Calculated properties

1. GeClF (space group P2_12_12_1, No. 19): HSE06 calculated band gap 4.83 eV